Simulation summary

1. KGeSb (P6<sub>3</sub>mc): r2SCAN mass density 4.023 g cm⁻³, mean nearest-neighbour distance 2.971 Å, a-axis length 4.149 Å, c-axis lattice parameter 12.93 Å, mean bond length between the Sb site and its 3 nearest neighbours 2.733 Å
2. LaScP<sub>2</sub> (P4/mmm), lattice parameters set to LaYP<sub>2</sub> values: r2SCAN near-Fermi-level density of states (DOS, window half-width ≈ 0.2 eV) 0.059 states/eV per atom
3. CdAlSbTe (R3m): HSE06 calculated lowest direct bandgap 1.683 eV
4. BaMg2In2 (I4/mmm), on the lattice of BaMg2Au2: rSCAN near-Fermi-level density of states (DOS, window half-width ≈ 0.2 eV) 0.574 states/eV per atom